Calculated properties

| Crystal | Space group | Theory | Result |
|---|---|---|---|
| CsAcO2 | P63/mmc | r2SCAN | electrons per atom (filled shells, Cs 5p) 5.9; band centre from the valence band top (filled shells, Cs 5p) -8.05 eV; electrons per atom (filled shells, Ac 6d) 1.2; band centre from the valence band top (filled shells, Ac 6d) -1.36 eV; electrons per atom (filled shells, Ac 5f) 0.5; band centre from the valence band top (filled shells, Ac 5f) -1.07 eV |
| TaTl3Se3S | #160 | r2SCAN+rVV10 | electrons per atom (filled shells, Tl 6s) 1.9; band centre from the valence band top (filled shells, Tl 6s) -4.01 eV; electrons per atom (filled shells, Tl 6p) 1.0; electrons per atom (filled shells, Ta 5d) 3.6; electrons per atom (filled shells, Se 4p) 4.5; band centre from the valence band top (filled shells, Se 4p) -1.70 eV |
| Nb3O7F | #65 | r2SCAN | electrons per atom (filled shells, Nb 4d) 2.4; band centre from the valence band top (filled shells, Nb 4d) -4.10 eV; electrons per atom (filled shells, O 2p) 4.8; band centre from the valence band top (filled shells, O 2p) -2.63 eV; electrons per atom (filled shells, F 2p) 5.6; band centre from the valence band top (filled shells, F 2p) -4.02 eV |
| RhMg3La | #11 | r2SCAN | electrons per atom (filled shells, La 5d) 2.7; band centre from the Fermi level (filled shells, La 5d) -2.05 eV; electrons per atom (filled shells, La 4f) 0.2; band centre from the Fermi level (filled shells, La 4f) -1.68 eV; electrons per atom (filled shells, Rh 4d) 8.6; band centre from the Fermi level (filled shells, Rh 4d) -2.35 eV |
| Sc6GeSe2S3 | #12 | r2SCAN | electrons per atom (filled shells, Sc 3d) 1.9; band centre from the Fermi level (filled shells, Sc 3d) -3.32 eV; electrons per atom (filled shells, Ge 4s) 1.4; band centre from the Fermi level (filled shells, Ge 4s) -9.04 eV; electrons per atom (filled shells, Ge 4p) 3.4; band centre from the Fermi level (filled shells, Ge 4p) -2.36 eV |
| Pu2PaLi3Te6 | #12 | r2SCAN+rVV10 | electrons per atom (filled shells, Pa 6d) 2.5; electrons per atom (filled shells, Pa 5f) 1.9; band centre from the Fermi level (filled shells, Pa 5f) -1.14 eV; electrons per atom (filled shells, Pu 6d) 2.0; electrons per atom (filled shells, Pu 5f) 5.6; band centre from the Fermi level (filled shells, Pu 5f) -0.90 eV |
| LiMnO5P | #2 | r2SCAN+U | electrons per atom (filled shells, Mn 3d) 4.8; band centre from the valence band top (filled shells, Mn 3d) -4.19 eV; electrons per atom (filled shells, P 3p) 1.0; band centre from the valence band top (filled shells, P 3p) -6.06 eV; electrons per atom (filled shells, O 2p) 5.0; band centre from the valence band top (filled shells, O 2p) -3.46 eV |
| Re2Sr3O9 | #166 | r2SCAN | electrons per atom (filled shells, Re 5d) 4.1; band centre from the Fermi level (filled shells, Re 5d) -6.47 eV; electrons per atom (filled shells, O 2p) 5.0; band centre from the Fermi level (filled shells, O 2p) -4.91 eV |